Compound; Space group; System; Theory; Remark; Result
Ir(111), with a quarter layer of O in fcc hollows (2×2); -; "band of the skeletal bend at CH bonded to two C and Ru (mixed with the C-C stretch of CH bonded to two C and Ru; the highest in wavenumber of 3 such; one mode per cell) at the reacting site after the step Ru(EtCp)2 → C14H17Ru* + H* (Ru(EtCp)2 dissociates at a C-H bond of an ethyl's CH3), 1.0 nm² cell"; rev-vdW-DF2; "not checked against measurements; the product may have lower forms"; infrared intensity (per cell, field normal to the surface) 0.2 km/mol
wurtzite AlN; P63mc; Ca on Al's site next to Ge on Al's site, charge -1, spin 1/2, about C1 symmetry, nucleus: Al with 4 N at 1.83 to 1.90 Å, 3.27 Å from the atom with the most spin; PBEsol on HSE06 geometries; "this charge is never the stable one; the isotropic part lacks core polarization"; "isotropic ²⁷Al hyperfine coupling a 28.1 MHz; axial ²⁷Al hyperfine coupling b (A∥ = a + 2b) 2.07 MHz"
amorphous Al2O3 film on amorphous In3GaZn2O8; -; "Al atom (bonded to 1 H at 1.67 Å and 3 O at 1.73 to 1.77 Å; bonded to the added H; 0.4 Å into the amorphous Al2O3 from the interface) at an O vacancy with added H (charge +1; 0.8 Å into the amorphous In3GaZn2O8 from the interface) in a stack"; r²SCAN ΔSCF on HSE06 geometries; "atoms' shifts narrowly missed their lab check; one small model of the interface; the frozen core made Al's shifts 12% off in test molecules"; core-level Al 2p binding-energy shift (relative to the same atom without the defect) 0.49 eV
decomposition of MoCl5* to MoCl4* + Cl* over silicon-terminated Mo3Si(110) with preadsorbed molybdenum (17.7 atoms/nm²); -; slab cell with a surface area of 1.35 nm²; r²SCAN+rVV10//rev-vdW-DF2; "the same calculation in rev-vdW-DF2 missed its lab check on clean surfaces' barriers; an adsorbed state may be short-lived; it may split as it lands; a reactant or product has no intact minimum; further bonds break past the saddle"; activation barrier from the adsorbed reactant 0.06 eV
the aqueous cleavage of the Ge-O bond of Ge(OGeH3)2(OH)-OGeH3 (a cluster model of GeO2) by HF2⁻; -; 3 further explicit waters, etchant at 1 mol/L, associative path; ωB97M-V/SMD//B3LYP-D4; this method missed its lab check; "gas-phase electronic part of the Gibbs energy barrier at 25 °C -78.3 kJ/mol; continuum solvation part of the Gibbs energy barrier at 25 °C 43.2 kJ/mol; zero-point part of the Gibbs energy barrier at 25 °C 12.2 kJ/mol; thermal enthalpy part of the Gibbs energy barrier at 25 °C -1.4 kJ/mol; entropic (-TΔS) part of the Gibbs energy barrier at 25 °C 60.1 kJ/mol"
W(110), with half a layer of O in threefold hollows (2×1); -; "surface W atom (bonded to O, H and 10 W; 1.2 Å below the adsorbate-free surface's top heavy atom) beside the adsorbed product of the step MeOH → OMe* + H* (MeOH dissociates at a bond to H), coverage 0.88 per nm²"; RPBE ΔSCF on r²SCAN+rVV10 geometries; "its lab check passed, but had no case like this; the product may have lower forms"; "core-level W 4f7/2 binding energy (from the Fermi level, calibrated to one measured line) 31.55 eV; core-level W 4f7/2 binding-energy shift (relative to the substrate's own line) 0.16 eV"
SiHCl3 on Ni/Si-terminated NiSi(111) with 1.7 preadsorbed CH2CHCH2 per nm²; -; slab cell with a surface area of 1.16 nm²; r²SCAN+rVV10//rev-vdW-DF2; the same calculation in rev-vdW-DF2 missed its lab check on clean surfaces; "adsorption energy (negative if bound) -0.46 eV; change in adsorption energy from the clean surface (positive if weaker) -0.04 eV"
the reaction Al(CH3)2Cl* → Al(CH3)2* + Cl* on Al/Sc-terminated Al3Sc(111) precovered with 2.5 (MeCp) per nm²; -; 2.03 nm² cell; RPBE//rev-vdW-DF2; "the surface itself rearranges; the layer rearranges into a higher form than its reference, and a lower one may exist; may include a further rebuilding of the surface"; energy of the transition state relative to the gas-phase reactant 1.00 eV
reaction NiCp(NO)* → Ni(cyclo[CCHCHCHCH])(NO)* + H* on Ni-terminated δ-Ni2Si(100) (axes b < a < c) precovered with 13.4 Si per nm²; -; slab cell with a surface area of 1.05 nm²; harmonic transition-state theory on r²SCAN+rVV10//rev-vdW-DF2; "the same calculation in rev-vdW-DF2 missed its lab check on clean surfaces' barriers; the surface itself rearranges; may be too fast, as any rise to the separated fragments isn't counted"; log10 of the reaction probability per collision from the gas (300 °C) 0.0
In-Ga-Zn oxide (amorphous, 2:3:1 metal atomic ratio); -; "O atom (bonded to 3 Ga; to 1 In and 2 Ga without the defect; 3.62 Å from the defect) at interstitial H (charge +1; as a hydroxyl; nearest metals Ga at 2.3 Å, Ga at 2.5 Å, Ga at 2.5 Å, Ga at 2.9 Å and Zn at 3.0 Å)"; HSE06 on r²SCAN geometries; "such values missed their lab check; a learned potential made the glass; includes a lasting rearrangement of the glass"; quadrupole coupling C_Q of ¹⁷O 5.18 MHz
β-Si3N4; P63/m; P-for-Si substitution next to the O interstitial, M_tot = 1 μ_B at q = -2, M_tot = 0 μ_B at q = -3, metastable state at q = -2; r²SCAN + one-dimensional multiphonon theory with HSE06 coupling; "it has rearranged away from the named sites; one charge is never the lowest (negative U); the repulsion is overstated; such values missed their lab check badly, and real capture can be far faster"; direct multiphonon capture cross-section at 300 K (electron capture at charge -2) 9.2e-22 cm²
amorphous GaZnO_x (Ga/Zn = 1/5); -; "O atom (bonded to 4 Zn; 2.62 Å from the defect) at interstitial H (charge +1; as a hydroxyl; nearest metals Zn at 2.4 Å, Zn at 2.4 Å, Zn at 2.5 Å, Zn at 2.6 Å and Zn at 2.8 Å)"; r²SCAN; "not checked against measurements; a learned potential made the glass; includes a lasting rearrangement of the glass; without the cell's charged background, about 0.2 eV higher per unit of positive charge; with the core hole its sign may differ"; "initial-state O 1s binding-energy shift (relative to its element's mean in the defect-free film) -0.09 eV; initial-state O 1s binding-energy shift (relative to the same atom without the defect) -0.01 eV"